{"compound": "TiNb2N", "space_group": "P4/nmm", "method": "PET-OMat-S (machine-learned potential)", "formation energy from the elements [eV/atom]": -0.78}
{"compound": "half-Heusler HfPtGe", "system": "+0.8% isotropic strain within the (111) plane", "method": "GGA-PBEsol", "volume [A^3/atom]": 19.2}
{"compound": "Sn3Si3Ge2", "space_group": "Cm", "method": "PET-MAD-S 1.6 (machine-learned potential)", "formation energy from the elements [eV/atom]": 0.14}
{"compound": "Ga2STe2", "space_group": "Cc", "method": "PET-OMat-S (machine-learned potential)", "volume [A^3/atom]": 30.3}
{"compound": "Ag2CuSbS4", "space_group": "I-4", "method": "HSE12", "CBM effective mass [m_0]": 0.19}
{"compound": "LiBa2AgBr6", "space_group": "R3", "method": "MACE-MPA-0 (machine-learned potential)", "volume [A^3/atom]": 34.2}
{"compound": "LaZn3Si", "space_group": "I4mm", "method": "r2SCAN meta-GGA", "c-axis resistivity–mean free path product [10⁻¹⁶ Ω m²]": 32.10}
{"compound": "Cu2HgSnSeS2Te", "space_group": "Cm", "method": "PET-MAD-S 1.6 (machine-learned potential)", "vt (polycrystal) [km/s]": 1.765, "Debye temperature ΘD from the average sound velocity [K]": 204.2}
{"compound": "GePb3C3Sn", "space_group": "R3m", "method": "DFT-LDA", "formation energy from the elements [eV/atom]": 1.16}
{"compound": "LiSrP", "space_group": "P-6m2", "method": "AM05", "volume [A^3/atom]": 22.3}
{"compound": "Mg2Zr2Zn", "space_group": "I4/mmm", "method": "r2SCAN meta-GGA", "unit-cell edge length a [Å]": 3.167, "unit-cell parameter c [Å]": 20.52, "ρ [g/cm³]": 4.783, "average nearest-neighbor distance [Å]": 2.975}
{"compound": "Ca4Au4AsP3", "space_group": "Imm2", "method": "PET-OMat-S+D3(BJ) (machine-learned potential)", "volume [A^3/atom]": 20.5}
{"compound": "GaAl3N2P2", "space_group": "P3m1", "system": "+1.5% isotropic strain within the (0001) plane", "method": "r2SCAN meta-GGA", "wavenumber of the lowest-lying optical phonon at the Brillouin zone centre (negative if imaginary) [cm⁻¹]": 87.12}
{"compound": "Cu3AsS4", "space_group": "P-43m", "method": "PET-OMat-S (machine-learned potential)", "remark": "without LO-TO splitting", "ω_max(Γ) [cm⁻¹]": 310}
{"compound": "MnCoPtNi", "space_group": "Pmmm", "method": "HSE06 hybrid DFT", "remark": "without LO-TO splitting", "ω_max(Γ) [cm⁻¹]": 253}
{"compound": "MgSiSe3", "space_group": "R-3", "method": "PET-OMat-S (machine-learned potential)", "formation energy from the elements [eV/atom]": -0.58}